Crystal, Method, Remark, Result
"H–P bond cleavage in adsorbed PH on Ru(0001), leaving H* and P*", harmonic transition-state theory on r2SCAN+rVV10//rev-vdW-DF2, the same calculation in rev-vdW-DF2 missed its lab check on barriers, "log10 of the forward rate constant in s⁻¹ (200 °C) 11.9; log10 of the forward rate constant in s⁻¹ (300 °C) 12.1; log10 of the forward rate constant in s⁻¹ (400 °C) 12.3; log10 of the backward rate constant in s⁻¹ (300 °C, per site at unit coverages) 6.4"
*N2H4 + *F → *NH2NH + *HF on Mo(321), harmonic transition-state theory on rev-vdW-DF2, this method missed its lab check on barriers, "log10 of the forward rate constant in s⁻¹ (200 °C, per site at unit coverages) 0.1; log10 of the forward rate constant in s⁻¹ (300 °C, per site at unit coverages) 2.4; log10 of the forward rate constant in s⁻¹ (400 °C, per site at unit coverages) 4.1; log10 of the backward rate constant in s⁻¹ (300 °C, per site at unit coverages) 10.0"